Calculated properties

crystal  space group  case  functional  result
Sc4IrBi2  C2/c  iridium-site platinum, 1 in 4  DFT-r2SCAN  cell length a 12.42 Å; cell parameter along the b axis 11.11 Å; lattice constant c 5.564 Å; average distance from the dopant site to its 10 nearest neighbors 2.771 Å; volume change per atom 0.135 %
In2GaN3  P-4m2  neutral nitrogen vacancy (site 1 of 3), 48-atom cell  DFT-HSE06  calculated largest Eg near the Fermi energy 1.286 eV; calculated HOMO-LUMO gap 0.000 eV
CoPd2Al3  P4/mmm  -  PET-OMat-S (machine-learned potential)  GH 55.83 GPa; polycrystalline Young's modulus (Hill) 149.3 GPa; C11 195.4 GPa; C12 122.7 GPa; C13 138.4 GPa; C33 188.6 GPa
Ta3Nb2N5  P-6m2  -  r2SCAN-L  DOS near EF (about ±0.4 eV) 0.091 states/eV per atom